Within PBEsol, ordered RuGe₀.₄Si₀.₆ (P4/mmm) is found to have a volume of 12.8 Å³ per atom.